Calculations on the etch step (*NH)Si(CH3)3 + HCl(g) → *NH2 + SiCl(CH3)3(g) (HCl breaking the last Si-N back bond) on hydroxylated (101) face of α-cristobalite (SiO₂) bearing 4.9 Q³ silanols per nm² (1.63 nm² cell) with transition-state theory on r²SCAN+rVV10 (remark: this method missed its lab check on barriers; a higher saddle may lie on the way; the saddle covers only a later part of the step) yield a log10 of the elementary-step rate per free surface site in s⁻¹ from the gas at p = 1 Torr and T = 250 °C of -1.5, a log10 of the elementary-step rate per free surface site in s⁻¹ from the gas at p = 1 Torr and T = 600 °C of -0.2, a log₁₀ of the surface reaction rate constant k (s⁻¹) from the adsorbed state at 25 °C of -6.2, a log₁₀ of the surface reaction rate constant k (s⁻¹) from the adsorbed state at 250 °C of 1.9 and a log₁₀ of the surface reaction rate constant k (s⁻¹) from the adsorbed state at 600 °C of 6.2. With r²SCAN, we obtain for Ta at the Cu(111)/C-terminated 3C-SiC(1̄1̄1̄) coincidence interface (one solute atom per 0.72 nm², matched at 13:9 surface cells, rotated by 13.9°, SiC strained by -1.4% and -1.4%) (remark: not checked against measurements; an idealized interface, with no sites tried inside the SiC) a free-surface segregation energy of a substitutional solute in copper, segregated to the Cu fracture surface (negative if bound) of -0.25 eV. With r²SCAN+rVV10, we obtain for the reaction Si-O + CH3OH → Si-OCH3 + H-O of one molecule with one Si-O bond in amorphous HfSiO4 (at one 1.59 Å bond picked for a low product, with the attacked Si bonded to 4 O, and the leaving O to 1 Si and 1 Hf at an angle of 103° to the bond) (remark: a learned potential made the glass) a calculated zone-center band gap of the bare supercell before adding the molecule of 4.76 eV, a calculated supercell band gap at Γ with the unreacted molecule nearby of 4.68 eV and a calculated Eg(Γ) of the product cell of 4.75 eV. Calculations on interstitial O near the a-SiO₂/a-InGaZnO₄ interface (3.7 Å into the amorphous InGaZnO4 from interface 1, bonded to 1 O at charge +2, bonded to 2 Ga + 1 In at charge -2) with HISS (remark: one site in one model; includes a wider rearrangement of the stack; the defect moves or rebonds away from this site; not converged with the cell's size; its depth differs with its charge; the same calculation in HSE06 missed its lab check) yield a spacing of the (q/q−1) and (q+1/q) charge transition levels, U_eff = ε(q/q−1) − ε(q+1/q), at q = +1 of -0.93 eV and a spacing of the (q/q−1) and (q+1/q) charge transition levels, U_eff = ε(q/q−1) − ε(q+1/q), at q = -1 of -0.71 eV. With r²SCAN with half a core hole, we obtain for an O atom (neighbours Ga at 1.83 Å (which has 4 O), Ga at 1.87 Å (4 O), Zn at 1.93 Å (4 O)) in amorphous In-Ga-Zn oxide (In:Ga:Zn = 1:2:1) (defect-free, quenched sample 7, 1 eV broadening, energy scale calibrated to ZnO's measured peak) (remark: not checked against measurements; a learned potential made the glass) a cross section at the 1st of 2 maxima in the O K-edge NEXAFS spectrum of 1.35 Mb and a peak absorption cross section at the oxygen K edge (2nd peak out of 2) of 0.46 Mb. With r²SCAN, we obtain for PtAl2 [Fm-3m] (fluorite-type structure, under a constant hydrostatic tension of 2 GPa, in tension along [111], other stresses relaxed, stress and strain counted from the hydrostatic state) a true stress at 15% tensile strain of 13.5 GPa. Calculations on an extra Sn atom in amorphous W50Si20N30 (relaxed from the largest voids, mean over sites) with RPBE on r²SCAN geometries (remark: not checked against measurements; a learned potential made the glass) yield an incorporation energy with respect to bulk Sn of 1.79 eV. With HSE06 on r²SCAN geometries, we obtain for an O atom (bonded to 3 Ga; 2.77 Å from the defect) (the lower in coupling of 2 such) at an O vacancy holding one H (charge +1; as H on metal; the missing O was bonded to 2 Ga and 1 Zn; nearest metals Ga at 2.0 Å, Ga at 2.0 Å, Zn at 2.6 Å, Ga at 3.1 Å and Ga at 3.3 Å) in amorphous ternary oxide containing gallium and zinc in a mole ratio of 5 to 1 (remark: such values missed their lab check; a learned potential made the glass) a ¹⁷O quadrupole coupling C_Q (eQV_zz/h) of 5.62 MHz. Calculations on an O vacancy near the interface of HfO2/SiO2 on Si(001) (model 2) (1.1 Å into the amorphous HfO2 from interface 3, the second interface of SiO2 with HfO2, at a site bonded to 2 Hf + 1 Si, Fermi level at the VBM of Si, against O2 molecules) with HSE06 (remark: one site in one model; not checked against measurements) yield a defect formation energy in charge state +1 of 5.84 eV and a defect formation energy in charge state 0 of 5.53 eV. Calculations on the tetragonal (P42/nmc) phase of ZrO₂ doped with Er on 6.25% of cation sites, with 1.56% of the O sites vacant for charge compensation (clamped to the polar phase's (001) plane at -2% biaxial strain, in its own lowest orientation, one quasi-random Zr30Er2O63 cell) with r²SCAN (remark: the same calculation in r2SCAN+rVV10 missed its lab check) yield a film energy relative to the polar orthorhombic phase (Pca2_1) film of -6.0 meV per formula unit. Calculations on In on Ga's site next to Mn on Ga's site in wurtzite GaN [P63mc] (charge 0, spin 2, about Cs symmetry, nucleus: In with 4 N at 2.10 to 2.14 Å, part of the defect, 3.18 Å from the atom with the most spin) with PBEsol on HSE06 geometries (remark: the isotropic part lacks core polarization) yield an isotropic hyperfine coupling constant a_iso for ¹¹⁵In of 23.5 MHz and an anisotropic ¹¹⁵In hyperfine interaction constant b (A∥ = a + 2b) of 0.87 MHz. With r²SCAN, we obtain for an O atom (bonded to 1 In, 1 Ga and 2 Zn; 2.59 Å from the defect) at interstitial H (charge +1; as a hydroxyl; nearest metals Zn at 2.4 Å, In at 2.6 Å, In at 2.7 Å, Zn at 2.9 Å and Zn at 3.0 Å) in amorphous In-Ga-Zn oxide (In:Ga:Zn = 1:1:2) (remark: such values missed their lab check; a learned potential made the glass) a ¹⁷O quadrupole coupling C_Q (eQV_zz/h) of 1.94 MHz and an electric-field-gradient (EFG) asymmetry η of 0.86. With r²SCAN-D4/SMD//B3LYP-D4, we obtain for Si–Ge bond cleavage in Si(GeH₃)(SiH₃)(OH)-GeH₃ (a cluster model of SiGe) by HF₂⁻ in aqueous solution (3 further explicit waters, etchant at 1 mol/L, associative path) (remark: this method missed its lab check) a ΔG of the reactant complex vs. separated reactants (25 °C) of 12.7 kJ mol⁻¹, a ΔG(separated reactants → TS1) for Si-F formation with 2 H transfers at 25 °C of 48.3 kJ mol⁻¹, a ΔG(INT1, adduct) at 25 °C relative to separated reactants of 31.6 kJ mol⁻¹, a G_rel of intermediate 2 after bond scission and attachment of a new group to the center (25 °C, reference: separated reactants) of 43.5 kJ mol⁻¹ and a relative Gibbs energy of the post-reaction complex (25 °C, separated reactants as zero) of -67.8 kJ mol⁻¹. With r²SCAN on HSE06 geometries, we obtain for a pair made of a substitutional Ga impurity at the Al site and a substitutional Zn impurity at the Al site in wurtzite AlN (charge +1, spin 1, about Cs symmetry, nucleus: Al with 4 N at 1.87 to 1.91 Å, 1.91 Å from the atom with the most spin) an e²qQ/h of ²⁷Al of 3.87 MHz and a Voronoi spin population of the atom of -0.002 electrons. With r²SCAN, we obtain for an O atom (bonded to 2 In and 1 Ga; 2.54 Å from the defect) at interstitial H (charge +1; as a hydroxyl; nearest metals In at 2.6 Å, Ga at 2.6 Å, Ga at 2.7 Å, In at 2.9 Å and In at 2.9 Å) in amorphous In-Ga oxide (In:Ga = 3:1) (remark: such values missed their lab check; a learned potential made the glass) a ¹⁷O quadrupole coupling C_Q (eQV_zz/h) of 3.59 MHz and an electric-field-gradient (EFG) asymmetry η of 0.28. With PBEsol on r²SCAN geometries, we obtain for La diffusion via vacancies in VN [P6̄m2] (on V's site, paired with a vacancy of V, rich limits set by the pure elements or spontaneous vacancies, ignoring other compounds) (remark: the same calculation in r2SCAN missed its lab check; a structure wasn't relaxed in its final electronic state; diffusion in real samples may be far faster) a diffusion activation energy at the equilibrium vacancy concentration under V-rich conditions of 6.18 eV and a diffusion activation energy at the equilibrium vacancy concentration under N-rich conditions of 3.42 eV.